Th4As3PTe4 (I-42m) was studied in LDA (remark: doubtful: it includes the strain energy of another functional's geometry), where its mixing enthalpy with respect to P4/nmm ThAsTe and P4/nmm ThPTe equals 3.039 meV/atom.